Simulation summary

- La₅YSnSiC₂ in Immm, orthorhombic: HSE06 hybrid DFT (remark: doubtful: the cell and its end members may not have kept one structure) energy of mixing ΔE_mix (reference states: Y₆SnSiC₂ and La₆SnSiC₂, both in space group Fm3̄m) 13.50 meV/atom